First-principles data

## monoclinic Mo₃Al₈ (C2/m, monoclinic), substitutional Au impurity at the Al site (AuAl) (site 4 of 4), 1 in 24
r²SCAN results
a-axis lattice constant: 9.174 Å
unit cell dimension b: 3.673 Å
c: 10.02 Å
mean distance between the dopant and its 12 nearest neighbours: 2.798 Å
per-atom volume change ΔV/V0: 0.769 %

## orthorhombic Fr₄RbBr₅(100) surface (Immm, orthorhombic), 7.7 Å film
HSEsol results
electron affinity (EA): 1.63 eV

## Ga2TeSe (C2/m)
r2SCAN+rVV10 results
formation enthalpy: -0.53 eV per atom

## tetragonal MnAlSi(001) surface (P4/nmm, tetragonal), 17.1 Å film
PBEsol+DMFT results
long-time d-shell moment in the paramagnet (maximum over sites): 1.493 μ_B
largest instantaneous d-shell magnetic moment: 2.325 μ_B
effective mass enhancement: 3.114

## monoclinic Y₃Sc₃In₂N₈ (P2/m, monoclinic), neutral In-site vacancy (VIn) (site 2 of 2), 32-atom cell
MS0 results
net μ_spin per cell: 3.002 μ_B
maximum local spin moment: 0.314 μ_B

## tetragonal HfTa₅Mo₄(101) surface (P4/mmm, tetragonal), 6.3 Å film
GGA-PBEsol results
work function Φ: 3.95 eV

## rhombohedral VZrCN(11-20) surface (R-3m, rhombohedral), 7.7 Å film
GGA-PBEsol results
surface energy per unit area: 2.65 J/m2

## trigonal HfTaNb (P3m1, trigonal), substitutional Zr impurity at the Nb site (ZrNb), 1 in 9
MS1 results
remark: doubtful: it includes the strain energy of another functional's geometry
substitution energy E_sub: 0.33 eV

## K2Li4SbAs (Pmm2)
MACE-MPA-0 (machine-learned potential) results
isotropic shear modulus μ (Hill approximation): 12.62 GPa
E_Hill: 31.61 GPa
highest Γ-point phonon frequency of the simulation cell: 411.9 cm⁻¹
mixing enthalpy with respect to Pmmn KLi₂As and Pmmn KLi₂Sb: 7.038 meV per atom
Poisson's ratio (Voigt–Reuss–Hill average): 0.253
polycrystalline longitudinal sound velocity: 3.950 km s⁻¹

## cubic TiPdNiAl (F-43m, cubic), neutral Ni-site vacancy (VNi), 32-atom cell
r²SCAN results
mean outward displacement of first-shell atoms from the defect site: -0.009 Å
largest atomic shift in the host crystal: 0.033 Å

## orthorhombic TaMoRuPt (Pmmm, orthorhombic)
HISS results
mean atomic volume: 15.1 Å^3/atom

## cubic ordered Mg₂Si₀.₂₅Ge₀.₇₅ (Pm-3m, cubic), neutral native Ge interstitial (Geᵢ), 24-atom cell
r²SCAN results
net μ_spin per cell: 0.002 μ_B
maximum local spin moment: 0.000 μ_B